r²SCAN gives a (101̄0) slab of hexagonal GdPdTl (space group P6̄2m) (13.3 Å thick) a WF of 3.41 eV.

r²SCAN predicts that a (110) slab of tetragonal InGaAsSb (space group P4mm) (10.8 Å thick) has a mean nearest-neighbour distance of 2.622 Å, a slab thickness d between the centres of the outermost atoms of 8.819 Å and a shortest interatomic distance of 2.540 Å.

r2SCAN+SOC gives a Li_Nb center in A15 Nb₃Pt (space group Pm3̄n) (1 out of 24) an electronic density of states near the Fermi level (within about 0.4 eV) of 0.891 states/eV per atom.

MACE-MPA-0 (machine-learned potential) gives SrYZn2Ga2 (space group P-3m1) a bulk modulus B of 49 GPa.

GGA-PBEsol gives the (100) surface of Ti2Ni2Al (space group P4/mbm) (13.4 Å film) a surface formation energy of 2.55 J m-2.

LDA gives a 2D form of trigonal HfSnPtS₆ (space group P312) (1 monolayer) (remark: doubtful: it includes the strain energy of another functional's geometry) a ΔH_f of -0.80 eV/atom.

LDA predicts that a 2D form of monoclinic SnGeSSe₃ (space group P2₁/m) (1 monolayer) has a valence band maximum below the vacuum level of 5.92 eV.

SevenNet-0 (machine-learned potential) predicts that rhombohedral MgCu₂Zn₄ (space group R3̄m) has a ΔH_f of -0.09 eV/atom.

GGA-PBEsol predicts that monoclinic Zr₂ScIr₆Co₃ (space group C2/m) has a bulk modulus B of 254 GPa.

HSE06 predicts that a Pb_Ge center (site 3 of 3) in orthorhombic Ge₃Si (space group Pmma) (1 out of 24) has a ΔE_sub of 1.08 eV.

LDA gives Te substituting for Sb (next to 3 Al and 1 In) in In4Al3P5Sb2 (space group Cm) (1 in 4) a computed largest eigenvalue gap in the neighborhood of the Fermi level of 0.307 eV and a computed HOMO-LUMO energy gap ΔE_HL of 0.000 eV.

HISS predicts that monoclinic Ba₄CoNi₃Ga₈ (space group Cm) has a computed VBM–CBM gap of 0.00 eV.